Zr2Nb2C3 in C2/m by DFT (r2SCAN) => r2SCAN work of adhesion to Ru(0001) 3.45 J/m^2
BaAu2GeSe4 in I222 by DD-r2SCANH with spin-orbit coupling => E_g^dir − E_g (DD-r2SCANH) 0.00 eV
Al3Be/a-SiO2 interface by r2SCAN with HSE06 band edges (remark: a learned potential made the glass; doubtful) => E_F − E_v at the interface 5.39 eV
CuGaS2(110) [I-42d] with a SrTa2O6(001) [Pnma] overlayer by r2SCAN+rVV10 => ideal work of separation (W_sep) 0.546 J/m^2, shortest film–substrate distance 1.92 Å, interfacial dipole energy -0.679 eV
monolayer WSTe stacked on monolayer PtSSe by HSE06 with r2SCAN's spin-orbit shift => computed E_g(PtSSe) 2.11 eV, computed E_g(WSTe) 1.65 eV
CuTi/a-HfO2 interface by DFT (r2SCAN) (remark: a learned potential made the glass; this method failed a lab check: effective work function on HfO₂) => effective work function (EWF) 3.70 eV
BaSnO3(100) [Pm-3m] with a WSe2(0001) [P63/mmc] overlayer by r2SCAN+rVV10 => ideal work of separation (W_sep) 0.531 J/m^2, shortest film–substrate distance 2.98 Å, interfacial dipole energy -0.574 eV
GaN(110) [F-43m] with a Na(100) [Im-3m] overlayer by r2SCAN+rVV10 => shortest film–substrate distance 2.27 Å, interfacial dipole energy -1.64 eV
C2/m NiPS3(001) on I41/amd TbPO4(110) by r2SCAN+rVV10 with HSE06 band edges (remark: 4f levels left out) => ΔE_v (NiPS3 relative to TbPO4) 1.95 eV, ΔE_c (NiPS3 relative to TbPO4) -2.97 eV
K2HgO2(001) [I4/mmm] with a ZnO(11-20) [P63mc] overlayer by r2SCAN+rVV10 => ideal work of separation (W_sep) 0.850 J/m^2, shortest film–substrate distance 2.22 Å, interfacial dipole energy 4.19 eV
Ta2O5(110) [C2/c] with a HfSe2(0001) [P-3m1] overlayer by r2SCAN+rVV10 => ideal work of separation (W_sep) 0.413 J/m^2, shortest film–substrate distance 2.91 Å, interfacial dipole energy -0.896 eV
Ba3In2O6(001) [I4/mmm] with an AgIn5Se8(001) [P-42m] overlayer by r2SCAN+rVV10 => ideal work of separation (W_sep) 0.481 J/m^2, shortest film–substrate distance 2.17 Å, interfacial dipole energy 0.775 eV